Computed values

Calculations on La₂Br₄ICl [Amm2, orthorhombic] (shear strain of +3.6% between the [010] and [100] directions) with DFT (LDA) yield a calculated Eg (direct) of 2.283 eV.
With PET-OMAD-S+D3(BJ) (machine-learned potential), we obtain for YInN2 [I41/amd] a ΔHf of -0.97 eV/atom.
With hybrid DFT (HSE06), we obtain for SnHfGe₂O₈ [Cm, monoclinic] a ΔHf of -2.09 eV/atom.
Calculations on Nb₂GaLuO₈ [Cm, monoclinic] with DFT (PBEsol) yield an effective mass of electrons of 1.27 m_0.